Simulation summary

At the rev-vdW-DF2 level, SiHCl3 adsorbed on the silicon-terminated (112) face of tetragonal WSi2 already covered with 8.0 chlorine atoms per square nanometer (slab cell with a surface area of 1.24 nm²) (remark: the surface itself rearranges; the layer rearranges into a lower form than its reference; may include a further rebuilding of the surface) shows a max. Cl-Si bond length (adsorbate) of 2.05 angstrom and a silicon–hydrogen bond length in the adsorbate of 1.48 angstrom.